compound	space group	case	method	electronic density of states near the Fermi level (within about 0.2 eV) [states/eV per atom]
Sn4Ni3Pt2(11-20) surface	P3m1	8.3 Å thin film	GGA-PBEsol	0.623
AuPt2Ca3(100) surface	Cmmm	7.4 Å thin film	v2-sregTM	0.337